Simulation summary

Q: What does DFT (r2SCAN) give for La2O7Zr2 (space group C2/m, #12)?
A: The main component V_zz of the EFG tensor at La is -11.4 ×10²¹ V/m², the asymmetry parameter η of the La EFG tensor is 0.69, the La NQCC (absolute value) is 56.8 MHz, the maximum lanthanum nuclear quadrupole resonance (NQR) frequency is 11.5 MHz, the main component V_zz of the EFG tensor at Zr is -2.21 ×10²¹ V/m² and the asymmetry parameter η of the Zr EFG tensor is 0.60.

Task: estimate the DFT (r2SCAN) result for Al6MnRu5 (space group Immm, #71).
Answer: ΔH_f -0.73 eV atom⁻¹

Q: What does DFT (r2SCAN) give for CaTeO4 (space group Pbcn)?
A: The mean atoms-in-molecules (AIM) charge on Ca is 1.67 e, the mean atoms-in-molecules (AIM) charge on Te is 3.40 e and the mean atoms-in-molecules (AIM) charge on O is -1.27 e.

Task: estimate the hybrid DFT (HSE06) result for K2NaCoH6 (space group Fm-3m).
Answer: computed min. direct gap 4.04 eV and computed band gap with SOC 3.99 eV

Q: What does DFT (r2SCAN) give for AuB2Nb4S (space group P-6m2, #187)?
A: The width of the hyperbolic region is 0.00 eV and the absorptive part ε_2 of the interband dielectric function averaged from 800 to 2500 nm is 34.

Task: estimate the DFT (r2SCAN) result for Al2La3Ni7 (space group R-3m, #166).
Answer: stiffness coefficient c11 156 GPa, stiffness coefficient c12 69.8 GPa, stiffness coefficient c13 89.0 GPa, stiffness coefficient c33 177 GPa, stiffness coefficient c44 41.2 GPa and stiffness coefficient c14 11.9 GPa

Q: What does DFT (r2SCAN) give for Ca2ScPt4Ga3 (space group P-4m2)?
A: The N(E_F) is 0.40 per eV per atom.

Task: estimate the DFT (r2SCAN) result for AuLaY2 (space group Pnma, #62).
Answer: Y–Au nearest-neighbor distance 2.92 Å and La–Au nearest-neighbor distance 3.02 Å